HfTi2Rh in P4/mmm; r2SCAN meta-GGA; absorption of a small sphere in water (400 to 700 nm): 14 μm²/μm³; absorption of a small sphere in water (700 to 1350 nm): 4.3 μm²/μm³
Ca6Pd5 in Immm, orthorhombic; r2SCAN meta-GGA; absorption of a small sphere in water (400 to 700 nm): 41 μm²/μm³; absorption of a small sphere in water (700 to 1350 nm): 4.6 μm²/μm³
La4AuAsSe2 in P2/m; r²SCAN+rVV10; absorption of a small sphere in water (400 to 700 nm): 16 μm²/μm³; absorption of a small sphere in water (700 to 1350 nm): 14 μm²/μm³
Ta5NbRu6 in Immm, orthorhombic; r2SCAN meta-GGA; absorption of a small sphere in water (400 to 700 nm): 7.8 μm²/μm³; absorption of a small sphere in water (700 to 1350 nm): 3.4 μm²/μm³
Sc2Au6In in C2/m, monoclinic; r2SCAN meta-GGA; absorption of a small sphere in water (400 to 700 nm): 16 μm²/μm³; absorption of a small sphere in water (700 to 1350 nm): 5.9 μm²/μm³
Ba3Pt3Sn in Cmcm; r2SCAN meta-GGA; absorption of a small sphere in water (400 to 700 nm): 21 μm²/μm³; absorption of a small sphere in water (700 to 1350 nm): 7.7 μm²/μm³
Pd2Pt3Cu4 in C2/m, monoclinic; r2SCAN meta-GGA; absorption of a small sphere in water (400 to 700 nm): 16 μm²/μm³; absorption of a small sphere in water (700 to 1350 nm): 3.4 μm²/μm³
TlBi2 in P6/mmm, hexagonal; r²SCAN+rVV10; absorption of a small sphere in water (400 to 700 nm): 14 μm²/μm³; absorption of a small sphere in water (700 to 1350 nm): 3.1 μm²/μm³
Th2RuIr3Si4 in P-4m2, tetragonal; r2SCAN meta-GGA; absorption of a small sphere in water (400 to 700 nm): 12 μm²/μm³; absorption of a small sphere in water (700 to 1350 nm): 6.4 μm²/μm³
SrSc4Pd5 in P4/mmm, tetragonal; r2SCAN meta-GGA; absorption of a small sphere in water (400 to 700 nm): 32 μm²/μm³; absorption of a small sphere in water (700 to 1350 nm): 5.3 μm²/μm³
Ti2Ni2GeSb in I-42d; r2SCAN meta-GGA; absorption of a small sphere in water (400 to 700 nm): 8.0 μm²/μm³; absorption of a small sphere in water (700 to 1350 nm): 1.3 μm²/μm³
Y3Pd8Zn in R3m, rhombohedral; r2SCAN meta-GGA; absorption of a small sphere in water (400 to 700 nm): 16 μm²/μm³; absorption of a small sphere in water (700 to 1350 nm): 5.7 μm²/μm³
Mg6IrZn in I4/mmm, tetragonal; r2SCAN meta-GGA; absorption of a small sphere in water (400 to 700 nm): 13 μm²/μm³; absorption of a small sphere in water (700 to 1350 nm): 3.5 μm²/μm³
ZrNbW4 in F-43m, cubic; r2SCAN meta-GGA; absorption of a small sphere in water (400 to 700 nm): 8.2 μm²/μm³; absorption of a small sphere in water (700 to 1350 nm): 3.1 μm²/μm³
Mg3Ag4Zn2 in C2/m, monoclinic; r2SCAN meta-GGA; absorption of a small sphere in water (400 to 700 nm): 18 μm²/μm³; absorption of a small sphere in water (700 to 1350 nm): 1.6 μm²/μm³
WNiPt6 in I4/mmm, tetragonal; r2SCAN meta-GGA; absorption of a small sphere in water (400 to 700 nm): 10 μm²/μm³; absorption of a small sphere in water (700 to 1350 nm): 2.7 μm²/μm³